First-principles data

wurtzite Al₀.₆₇Sc₀.₃₃N doped with Mg on 12.5% of cation sites and charge-compensated by vacancies on 4.17% of the N sites (stress-free, Al₂₆Sc₁₆Mg₆N₄₆ SQS supercell, one configuration) was studied in HSE06, where its static permittivity perpendicular to c (at fixed strain) equals 9.56 and its static permittivity along c (at fixed strain) equals 14.58.
Mg/W co-substituted wurtzite AlN with cation-site fractions of 6.25% Mg and 2.08% W (stress-free, Al₄₄Mg₃WN₄₈ SQS supercell, one configuration) was studied in HSE06, where its static permittivity perpendicular to c (at fixed strain) equals 8.07 and its static permittivity along c (at fixed strain) equals 9.89.
In-doped wurtzite GaN with In on 33.3% of cation sites ((0001) film, in-plane biaxial strain +2%, a single quasi-random Ga₃₂In₁₆N₄₈ configuration) was studied in r2SCAN+rVV10 (remark: not checked against measurements), where its static permittivity perpendicular to c (at fixed strain) equals 11.41 and its static permittivity along c (at fixed strain) equals 12.27.
Within HSE06, Gd-doped wurtzite Al₀.₇₅Sc₀.₂₅N with Gd on 4.17% of cation sites (stress-free, Al₃₄Sc₁₂Gd₂N₄₈ SQS supercell, one configuration) is found to have a static permittivity perpendicular to c (at fixed strain) of 9.28 and a static permittivity along c (at fixed strain) of 12.39.
wurtzite GaN with Zn on 16.7% of the cation sites and Hf on 16.7% of the cation sites ((0001) film at -2% biaxial strain, one quasi-random Ga32Zn8Hf8N48 cell) was studied in PBEsol (remark: not checked against measurements), where its static permittivity perpendicular to c (at fixed strain) equals 11.04 and its static permittivity along c (at fixed strain) equals 12.90.
In-doped wurtzite GaN with In on 4.17% of cation sites (stress-free, Ga₄₆In₂N₄₈ SQS supercell, one configuration) was studied in PBEsol (remark: not checked against measurements), where its static permittivity perpendicular to c (at fixed strain) equals 10.27 and its static permittivity along c (at fixed strain) equals 11.37.
Be-doped wurtzite ZnO with Be on 25% of cation sites ((0001) film, in-plane biaxial strain 0%, a single quasi-random Zn₃₆Be₁₂O₄₈ configuration) was studied in r2SCAN (remark: not checked against measurements), where its static permittivity perpendicular to c (at fixed strain) equals 8.67 and its static permittivity along c (at fixed strain) equals 10.00.
Within r2SCAN, Mg/V co-substituted wurtzite AlN with cation-site fractions of 8.33% Mg and 4.17% V (stress-free, Al₄₂Mg₄V₂N₄₈ SQS supercell, one configuration) is found to have a static permittivity perpendicular to c (at fixed strain) of 8.47 and a static permittivity along c (at fixed strain) of 10.12.
Mg/Mo co-substituted wurtzite GaN with cation-site fractions of 6.25% Mg and 2.08% Mo (stress-free, Ga₄₄Mg₃MoN₄₈ SQS supercell, one configuration) was studied in HSE06 (remark: not checked against measurements), where its static permittivity perpendicular to c (at fixed strain) equals 9.85 and its static permittivity along c (at fixed strain) equals 11.31.
Mg/Sn co-substituted wurtzite AlN with cation-site fractions of 12.5% Mg and 12.5% Sn (stress-free, Al₃₆Mg₆Sn₆N₄₈ SQS supercell, one configuration) was studied in HSE06, where its static permittivity perpendicular to c (at fixed strain) equals 8.37 and its static permittivity along c (at fixed strain) equals 10.02.
Within PBEsol, wurtzite GaN with B on 4.17% of the cation sites ((0001) film at +2% biaxial strain, one quasi-random Ga46B2N48 cell) (remark: not checked against measurements) is found to have a static permittivity perpendicular to c (at fixed strain) of 10.94 and a static permittivity along c (at fixed strain) of 11.51.
La-doped wurtzite Al₀.₇₅Sc₀.₂₅N with La on 8.33% of cation sites ((0001) film, in-plane biaxial strain +1%, a single quasi-random Al₃₂Sc₁₂La₄N₄₈ configuration) was studied in LDA (remark: not checked against measurements), where its static permittivity perpendicular to c (at fixed strain) equals 11.39 and its static permittivity along c (at fixed strain) equals 16.22.
Ca/Si co-substituted wurtzite AlN with cation-site fractions of 8.33% Ca and 8.33% Si ((0001) film, in-plane biaxial strain -1%, a single quasi-random Al₄₀Ca₄Si₄N₄₈ configuration) was studied in r2SCAN+rVV10 (remark: not checked against measurements), where its static permittivity perpendicular to c (at fixed strain) equals 8.22 and its static permittivity along c (at fixed strain) equals 9.79.
Dy-doped wurtzite AlN with Dy on 25% of cation sites (stress-free, Al₃₆Dy₁₂N₄₈ SQS supercell, one configuration) was studied in HSE06, where its static permittivity perpendicular to c (at fixed strain) equals 9.62 and its static permittivity along c (at fixed strain) equals 12.22.
Ga-doped wurtzite Al₀.₆₇Sc₀.₃₃N with Ga on 16.7% of cation sites ((0001) film, in-plane biaxial strain -1%, a single quasi-random Al₂₄Sc₁₆Ga₈N₄₈ configuration) was studied in LDA (remark: not checked against measurements), where its static permittivity perpendicular to c (at fixed strain) equals 9.98 and its static permittivity along c (at fixed strain) equals 12.87.
wurtzite GaN with Mg on 25% of the cation sites and Mo on 8.33% of the cation sites (stress-free, one quasi-random Ga32Mg12Mo4N48 cell) was studied in HSE06 (remark: not checked against measurements), where its static permittivity perpendicular to c (at fixed strain) equals 11.64 and its static permittivity along c (at fixed strain) equals 12.89.
Within r2SCAN+rVV10, wurtzite AlN with Zn on 4.17% of the cation sites and V on 2.08% of the cation sites (stress-free, one quasi-random Al45Zn2VN48 cell) is found to have a static permittivity perpendicular to c (at fixed strain) of 8.28 and a static permittivity along c (at fixed strain) of 9.93.
Within HSE06, Mg/Si co-substituted wurtzite AlN with cation-site fractions of 8.33% Mg and 8.33% Si (stress-free, Al₄₀Mg₄Si₄N₄₈ SQS supercell, one configuration) is found to have a static permittivity perpendicular to c (at fixed strain) of 7.91 and a static permittivity along c (at fixed strain) of 9.31.
Ca/Ti co-substituted wurtzite AlN with cation-site fractions of 16.7% Ca and 16.7% Ti ((0001) film, in-plane biaxial strain -3%, a single quasi-random Al₃₂Ca₈Ti₈N₄₈ configuration) was studied in PBEsol (remark: not checked against measurements), where its static permittivity perpendicular to c (at fixed strain) equals 10.58 and its static permittivity along c (at fixed strain) equals 12.73.
Ca-doped wurtzite ZnO with Ca on 16.7% of cation sites (stress-free, Zn₄₀Ca₈O₄₈ SQS supercell, one configuration) was studied in r2SCAN (remark: not checked against measurements), where its static permittivity perpendicular to c (at fixed strain) equals 8.48 and its static permittivity along c (at fixed strain) equals 9.96.
Within PBEsol, Ca/Zr co-substituted wurtzite GaN with cation-site fractions of 12.5% Ca and 12.5% Zr (stress-free, Ga₃₆Ca₆Zr₆N₄₈ SQS supercell, one configuration) (remark: not checked against measurements) is found to have a static permittivity perpendicular to c (at fixed strain) of 11.77 and a static permittivity along c (at fixed strain) of 14.12.
Within PBEsol, Sc-doped wurtzite AlN with Sc on 12.5% of cation sites (stress-free, Al₄₂Sc₆N₄₈ SQS supercell, one configuration) is found to have a static permittivity perpendicular to c (at fixed strain) of 8.92 and a static permittivity along c (at fixed strain) of 11.10.
Within r2SCAN, wurtzite-type AlN doped with calcium on 8.33% of the cation sites and oxygen on 8.33% of the anion sites (stress-free, Al₄₄Ca₄N₄₄O₄ SQS supercell, one configuration) is found to have a static permittivity perpendicular to c (at fixed strain) of 8.00 and a static permittivity along c (at fixed strain) of 9.79.
Within PBEsol, Zn/Hf co-substituted wurtzite AlN with cation-site fractions of 8.33% Zn and 8.33% Hf ((0001) film, in-plane biaxial strain 0%, a single quasi-random Al₄₀Zn₄Hf₄N₄₈ configuration) (remark: not checked against measurements) is found to have a static permittivity perpendicular to c (at fixed strain) of 9.10 and a static permittivity along c (at fixed strain) of 12.20.